Computed values

triclinic C₁₈H₄Br₄N₄S₄ (space group P1̄, #2) (pressurized to 2 GPa) was studied in r²SCAN+SOC (remark: doubtful), where its average electron effective mass equals 1.04 m0.